First-principles data

Within r²SCAN, monoclinic TiWGeSi₃ [C2] is found to have a mean distance from the W site to its 14 nearest neighbours of 2.843 Å. monoclinic ordered Zr₀.₅Ti₀.₅W₂Mo₃ [C2/m] was studied in r²SCAN, where its mean distance from the W site to its 14 nearest neighbours equals 2.933 Å.